Simulation summary

DFT (PBEsol) predicts that hexagonal PtY (P6_3/mmc) has a V/N of 22.9 A^3/atom. DFT (PBEsol) predicts that orthorhombic Cd4Se3Te (Pmm2) has a V/N of 29.5 A^3/atom. r2SCAN meta-GGA gives tetragonal GaAlSe5 (I-4) a V/N of 25.3 A^3/atom. r2SCAN-L predicts that orthorhombic Au2MoTa (Cmmm) has a V/N of 17.0 A^3/atom. rVV10 predicts that monoclinic InSb3STeSe4 (Cm) has a V/N of 28.7 A^3/atom. r2SCAN meta-GGA gives CdCoOS (P4/nmm) (remark: doubtful) a V/N of 16.0 A^3/atom. DFT (PBEsol) gives rhombohedral InBPSb (R3m) (-1% uniaxial strain along [0001]) a V/N of 21.3 A^3/atom. r2SCAN meta-GGA predicts that orthorhombic NiPdGeSi (Pmn2_1) has a V/N of 14.1 A^3/atom.